{"formula": "AgPdO3 (silver palladium oxide)", "sg": "Cmmm, no. 65", "xc": "r2SCAN", "density of states at the Fermi energy [per eV per atom]": 0.41}
{"formula": "Ta4Mo2Ga3C3 (tantalum molybdenum gallium carbide)", "sg": "C2/c, no. 15", "xc": "r2SCAN", "shortest Mo–C distance [Å]": 2.15, "shortest Ta–C distance [Å]": 2.16, "shortest Mo–Ga distance [Å]": 2.73}
{"formula": "CaLaPd5Sn2 intermetallic", "sg": "P4/mmm, no. 123", "xc": "r2SCAN", "occupation n_5d per La atom": 2.1, "occupied La 5d band center relative to the Fermi level [eV]": -3.00, "occupation n_4f per La atom": 0.2, "occupied La 4f band center relative to the Fermi level [eV]": -2.68, "occupation n_4d per Pd atom": 9.3, "occupied Pd 4d band center relative to the Fermi level [eV]": -3.07}
{"formula": "ScPd6Si4 (scandium palladium silicide)", "sg": "P-6m2, no. 187", "xc": "r2SCAN", "remark": "metallic, and in good metals electrons carry most of the heat", "B/G ratio": 3.18, "longitudinal sound velocity vL [km/s]": 5.58, "shear-wave speed cs [km/s]": 2.62, "average speed of sound [km/s]": 2.95, "Debye temperature [K]": 357, "κL,min [W m⁻¹ K⁻¹]": 0.99}
{"formula": "Ti2RhZn", "sg": "P4/mmm", "xc": "r2SCAN", "imaginary dielectric function ε2 (interband only) at 3 eV": 13, "imaginary dielectric function ε2 (interband only) at 5 eV": 9.3}
{"formula": "Cs2TiP4O13", "sg": "P-1", "xc": "r2SCAN", "ΔHf [eV atom⁻¹]": -2.58}
{"formula": "MgGaO(BO3)", "sg": "Pnma", "xc": "r2SCAN", "K0 [GPa]": 164}
{"formula": "La2Rh intermetallic", "sg": "R-3m, no. 166", "xc": "r2SCAN", "magnetic moment [μ_B/atom]": 0.14}
{"formula": "NbAuIn2 intermetallic", "sg": "P4/mmm, no. 123", "xc": "r2SCAN", "imaginary dielectric function ε2 (interband only) at 0.5 eV": 20, "imaginary dielectric function ε2 (interband only) at 0.75 eV": 14, "imaginary dielectric function ε2 (interband only) at 1 eV": 13, "imaginary dielectric function ε2 (interband only) at 1.25 eV": 12, "imaginary dielectric function ε2 (interband only) at 1.5 eV": 16, "imaginary dielectric function ε2 (interband only) at 2 eV": 16}
{"formula": "Y3Ir2PdSn3 intermetallic", "sg": "P-62m, no. 189", "xc": "r2SCAN", "resistivity–mean free path product along the worst axis [×10⁻¹⁶ Ω m²]": 39.3}
{"formula": "ordered BaSe0.5S0.5", "sg": "R3m, no. 160", "xc": "r²SCAN+rVV10", "conduction-band effective mass [m0]": 0.57}
{"formula": "K5OCl", "sg": "C2/c, no. 15", "xc": "r²SCAN+rVV10", "shortest K–O distance [Å]": 2.57, "shortest K–Cl distance [Å]": 3.23}
{"formula": "SrPdP (strontium palladium phosphide)", "sg": "I4_1md, no. 109", "xc": "r2SCAN", "volume-specific absorption cross-section σ_abs/V of a small sphere in H₂O (400–700 nm) [μm²/μm³]": 23, "volume-specific absorption cross-section σ_abs/V of a small sphere in H₂O (700–1350 nm) [μm²/μm³]": 13}
{"formula": "TiTcBe4 intermetallic", "sg": "F-43m, no. 216", "xc": "r2SCAN", "real part ε1 of the complex permittivity for 633 nm light": 27, "imaginary relative permittivity (2nk) at 633 nm": 33}
{"formula": "Ga5Ge (gallium germanide)", "sg": "Cmmm, no. 65", "xc": "r2SCAN", "width of the photon-energy range with hyperbolic dispersion [eV]": 0.00, "interband ε2 averaged over 800–2500 nm": 75}
{"formula": "Rb6SnBr8 (rubidium tin bromide)", "sg": "R-3, no. 148", "xc": "r²SCAN+rVV10", "conduction-band effective mass [m0]": 2.50}